First-principles data

We ran HSE06 hybrid DFT on Cs2BiSbS4 in R3m (1 + 1 superlattice) and found that its hole eff. mass (directional harmonic avg.) is 1.705 m_0.
We ran PET-OMat-S (machine-learned potential) on the sodium strontium sulfide Na2SrS2 in P-3m1 and found that its cell volume per atom is 25 Å³ per atom.
We ran HSE06 hybrid DFT on AlGaSSe2 in Pmm2 (SL with (m, n) = (2, 2)) and found that its formation energy per atom is -0.9 eV atom⁻¹.
We ran BEEF-vdW on a sheet of GaTeSiAs (two layers, turned 180°, Te over As) and found that its calculated E_g^dir is 0.766 eV.
When TaNi3Ga2 in P4/mmm is calculated with PET-OMat-S (machine-learned potential), the elastic modulus C44 is 101.2 GPa, the ω_max(Γ) of the simulation cell is 221.6 1/cm, the ν_VRH is 0.367, the longitudinal sound velocity v_l (polycrystalline) is 4.716 km/s, the transverse sound velocity v_t of the polycrystalline aggregate is 2.163 km/s and the elastic-constant Debye temperature T_D is 309.0 K.
When ordered Al0.5In0.5B2 in Pmma (SL with (m, n) = (2, 2)) is calculated with DFT (PBEsol), the bulk modulus B_0 is 166 GPa.
When MnAsTe2 in R-3m (1 + 1 superlattice) is calculated with DFT (PBEsol), the ρ_calc is 6.753 g/cm^3, the average nearest-neighbor distance ⟨d_NN⟩ is 2.842 Å, the lattice constant a is 4.046 Å, the c-axis length is 20.03 Å, the mean interatomic distance between arsenic and its 6 nearest neighbouring atoms is 2.933 Å and the mean interatomic distance between manganese and its 6 nearest neighbouring atoms is 2.812 Å.
When ordered YTa0.5Nb0.5O4 in P2/c (SL with (m, n) = (2, 2)) is calculated with HSE06 hybrid DFT, the median of the optical transition energies is 10.15 eV.
We ran DFT (PBEsol) on Cr3Fe3N2 in P321 (1 + 1 superlattice) and found that its calculated VBM–CBM gap is 0.0 eV.
We ran r2SCAN meta-GGA on ZrTiCo4 in F-43m and found that its bulk modulus B_0 is 215 GPa.
We ran BEEF-vdW on a 2D sheet of SnAsSe3 and found that its density of electronic states g(E) within roughly 0.2 eV on either side of the Fermi level is 0.606 states/eV per atom.
We ran HSE06 hybrid DFT on B4SbAsP2 in Pm (SL with (m, n) = (1, 1)) and found that its calculated VBM–CBM gap is 0.9 eV.
We ran HSE06 hybrid DFT on intermetallic Ta4W2TiAl in P4/mmm (SL with (m, n) = (1, 1)) and found that its formation energy per atom is -0.1 eV atom⁻¹.
When MnFeW2P4 in P-6m2 (2 + 2 superlattice) is calculated with TASK, the density of electronic states g(E) within roughly 0.4 eV on either side of the Fermi level is 0.427 states/eV per atom, the degree of spin polarisation around E_F is -40.02 % and the highest spin magnetic moment among all atomic sites is 2.762 μB.
We ran MACE-MPA-0 (machine-learned potential) on MnNbCo4 in Pmma (2 + 2 superlattice) and found that its formation energy per atom is -0.1 eV atom⁻¹.
When the niobium boride NbB2 in R-3m is calculated with PBEsol+DMFT, the largest local d moment surviving at long times in the paramagnet is 0.009 μB, the maximum equal-time d-shell moment is 1.677 μB and the ratio of the quasiparticle effective mass to the band mass is 1.063.